## trigonal ZrTi3C2Se2 in P3m1, point defect Se_i (q = 0), 32-atom cell
r2SCAN results
calculated gap between filled and empty levels: 0.000 eV

## monoclinic Sn2SiGeN4 in Cm
PBEsol results
volume: 13.1 Å³/atom

## triclinic CuC3NH4I in P-1, two-dimensional structure, 1 layer
r2SCAN+D4+SOC results
remark: doubtful: it includes the strain energy of another functional's geometry
energy of formation: -0.14 eV/atom

## chalcopyrite CuGaTe2 in I-42d, point defect Sn_Cu, 1 in 8
SevenNet-0 (machine-learned potential) results
substitution energy: 0.63 eV